Task: estimate the DFT-r2SCAN result for Cu3MgAl2O6 (space group C2/m).
Answer: density ρ 4.90 g/cc, energy relative to competing phases 28 meV/atom, cohesive energy 5.26 eV per atom and total DOS at the Fermi energy 0.11 per eV per atom

Task: estimate the r2SCAN+rVV10 result for YAgTa2Te6 (space group P2_1/m, No. 11).
Answer: density ρ 8.11 g/cc, energy relative to competing phases 164 meV/atom, cohesive energy 4.45 eV per atom and total DOS at the Fermi energy 0.41 per eV per atom

Task: estimate the r2SCAN+U result for MnAlZrO5 (space group P21/c).
Answer: density ρ 5.29 g/cc and energy relative to competing phases 81 meV/atom

Q: What does r2SCAN+U give for Sc2GaTiO6 (space group P1, No. 1)?
A: The density ρ is 4.54 g/cc and the energy relative to competing phases is 82 meV/atom.